First-principles data

1. Co3AgCu2 (P3m1): DFT (PBEsol) lowest zone-center optical phonon frequency (negative if imaginary) 57.55 cm⁻¹